Calculated properties

## SiO$_2$ on (110) silicon, Si dangling bond (backed by three Si, a centre of the Pb family) near the interface, 0.8 Å into the Si from interface 2, total charge 0, reaction: Si• + H2 → Si-H + H
HSE06 + transition-state theory with a kT/h prefactor results
remark: one path at one site in one model; the released atom ends up bonded, not free; this method missed its lab check
log10 of the forward rate constant (s⁻¹) from the ZPE-corrected barrier at 125 °C: 1.4
log10 of the forward rate constant (s⁻¹) from the ZPE-corrected barrier at 400 °C: 6.3
base-10 logarithm of the reverse rate constant (s⁻¹) including zero-point energy at 125 °C: 10.2
base-10 logarithm of the reverse rate constant (s⁻¹) including zero-point energy at 400 °C: 11.5

## bare NiSi (010) substrate (Pnma axes, b < a, c), surface Si atom (bonded to 4 Ni, and to N of the adsorbate; 0.2 Å above the adsorbate-free surface's top heavy atom) beside intact adsorbed N2O, coverage 0.89 per nm²
RPBE ΔSCF on r2SCAN+rVV10 geometries results
remark: its lab check passed, but had no case like this; the thin slab distorts; the surface is metastable, as it has a lower form; at best metastable, as a reacted form is lower; a bond of the surface opens
silicon 2p3/2 electron binding energy below the Fermi level after calibration against a single experimental peak: 99.67 eV
Si 2p3/2 chemical shift referenced to the substrate's own Si 2p3/2 line: -0.01 eV

## germanium (100)-(2×1) surface with one OH group and one hydrogen atom per dimer and the groups lined up on one side of the row, cell's unreacted O-H bonds (1, held in place) around the step O-H* + MoO2Cl2 → O-MoO2Cl* + HCl, 1.3 nm² cell
PBEsol Born charges results
remark: not checked against measurements; the product may have lower forms; rough, from few k-points
total IR absorption intensity of these bonds' stretches in the step's product state (E-field along the surface normal): 5 km/mol

## reaction [AlF(H$_2$O)$_5$]²⁺ ⇌ [AlF(OH)(H$_2$O)$_4$]⁺ + H⁺ in aqueous solution
r2SCAN-D4/SMD//B3LYP-D4 with no outer waters and a literature proton hydration energy results
remark: the same calculation in ωB97M-V/SMD missed its lab check; the method's mean absolute error on like measurements is 4.0 log units
−log₁₀ K$_a$ (T = 25 °C): 0.4

## amorphous Si$_3$N$_4$ film surface with NH$_2$ and NH site densities of 4.3 and 4.3 nm⁻², respectively, RuO4 adsorbed on a full inhibitor layer of HCOOH (bound by HCOOH + NH2* → CHO2* + NH3; 4.3 per nm²), less one molecule per cell,, 1.16 nm² cell
transition-state theory on rev-vdW-DF2//r2SCAN+rVV10 results
remark: not checked against measurements; one patch of a glass that a learned potential made; the slab has a lower form; with estimated vibrations
Arrhenius E$_a$ for molecular desorption at 250 °C: 0.41 eV
log10 k$_{des}$ (k$_{des}$ in s⁻¹) for desorption of the intact molecule at 150 °C: 10.5
log10 k$_{des}$ (k$_{des}$ in s⁻¹) for desorption of the intact molecule at 250 °C: 11.5
log10 k$_{des}$ (k$_{des}$ in s⁻¹) for desorption of the intact molecule at 350 °C: 12.1

## α-quartz SiO2 (space group P3221), B on Si's site, in its lowest form at each charge
HSE06 hybrid DFT results
remark: not checked against measurements
change in defect formation energy at -1.5% volumetric strain under hydrostatic deformation, charge state -1, Fermi level at the VBM: -45 meV
change in defect formation energy at +1.5% volumetric strain under hydrostatic deformation, charge state -1, Fermi level at the VBM: 41 meV
change in defect formation energy at -2% biaxial strain in the (001) plane for charge state -1, with the Fermi level at the VBM: -94 meV
change in defect formation energy at +2% biaxial strain in the (001) plane for charge state -1, with the Fermi level at the VBM: 72 meV
formation enthalpy change of the defect in charge state -1 with uniaxial loading along [100] to -1% strain, preferred orientation, Fermi energy at the valence-band edge: -29 meV
formation enthalpy change of the defect in charge state -1 with uniaxial loading along [100] to +1% strain, preferred orientation, Fermi energy at the valence-band edge: -6 meV

## alpha-aluminum(III) oxide, interstitial Co atom, net spin 2 μB at charge +1 and 1 μB at charge 0
HISS results
remark: one charge is never the lowest (negative U); a lower electronic state was found; such values missed their lab check
vertical optical transition energy for electron ionization at q = 0: 3.79 eV
vertical luminescence energy for valence-band hole capture, initial defect charge 0: 5.66 eV

## Si$_{32}$P$_4$O$_{74}$ supercell representing PSG with Si/P = 8, reaction P=O + H2O → P(OH)-OH of one molecule with one P=O bond, at one 1.45 Å bond picked for a low transition state and for a low product, with the attacked P bonded to 4 O, and the double bond's O to 1 P, at the transition state
r2SCAN+rVV10 results
remark: the glass is a bond-switching model
imaginary normal-mode frequency with the remainder of the glass matrix immobilized: 962 1/cm
distance from the attacked P to the double bond's O: 1.53 Å
interatomic distance from the attacked P center to the O of the reacting molecule: 2.08 Å
distance d(O–H) between the molecule's O and the H being transferred: 1.32 Å
distance from the double bond's O to the transferred H: 1.14 Å

## product complex for the gas-phase protonolysis reaction InF₃ + HCl → InClF₂ + HF, spin singlet
r2SCAN-D4//ωB97X-D3(BJ) results
remark: not checked against measurements
H − H(separated reactants) at 298 K: -122.1 kJ/mol

## CH$_3$F on the Si-terminated (111) surface of CoSi$_2$
rev-vdW-DF2 results
remark: this method missed its lab check
adsorbate binding energy (negative = attractive): -0.19 eV
formation energy relative to CH$_4$(g), HF(g) and H$_2$(g): 0.93 eV

## AlH2Cp adsorbed on Al-terminated θ-CuAl2(001)
rev-vdW-DF2 results
remark: this method missed its lab check on binding energies
harmonic ΔG$_{ads}$ at 200 °C, 10 Pa: -0.41 eV
harmonic ΔG$_{ads}$ at 300 °C, 10 Pa: -0.14 eV
harmonic ΔG$_{ads}$ at 400 °C, 10 Pa: 0.12 eV

## an O vacancy near the interface of amorphous Al2O3 on amorphous InGaZnO4, 2.0 Å into the amorphous Al2O3 from interface 2, at a site bonded to 2 Al
HSE06 hybrid DFT results
remark: one site in one model; one charge is only metastable; this method missed its lab check; includes rebonding
vertical trap level E$_T$ − E$_V$(a-InGaZnO$_4$) for charge 0 → +1: 1.29 eV
relaxation energy after the vertical transition from charge 0 to +1: 1.59 eV
configuration-coordinate difference ΔQ between the +1 and 0 charge states: 4.2 amu^½ Å